compound  symmetry  functional  remark  ΔE_mix vs. C2/c Li3Ba2TaN4 and C2/c Li3Ba2NbN4 [meV per atom]
Li6Ba4TaNbN8  C2, #5  LAK  doubtful: it includes the strain energy of another functional's geometry  0.056